First-principles data

| Crystal | Space group | System | Method | Remark | Hf-177 isotropic HFCC [MHz] | Axial part (A∥ − A_iso)/2 of the ¹⁷⁷Hf hyperfine tensor [MHz] |
|---|---|---|---|---|---|---|
| monoclinic hafnium dioxide | P2_1/c | v_O-Ba_Hf pair, charge +1, spin 1/2, on the O site with 3 Hf at a mean 2.08 Å, about C1 symmetry, nucleus: Hf with 7 O at 2.02 to 2.32 Å, 4.81 Å from the atom with the most spin | r2SCAN on HSE06 geometries | this charge is never the stable one; the isotropic part lacks core polarization | -0.61 | 0.04 |